Computed values

Q: What does r2SCAN give for orthorhombic TiCuNaO3 (space group #62)?
A: The average electron effective mass is 5.00 m_e.

Task: estimate the r2SCAN result for tetragonal GaAu4Y5 (space group #123).
Answer: avg. Bader charge (Y) 1.69 e, avg. Bader charge (Au) -1.74 e and avg. Bader charge (Ga) -1.47 e

Q: What does r2SCAN give for rhombohedral Zn3Ag6Sr2 (space group #167)?
A: The formation energy is -0.23 eV/atom.

Q: What does r2SCAN give for HfZrAg2Ge4 (space group P4mm)?
A: The V/N is 17.9 Å³ per atom.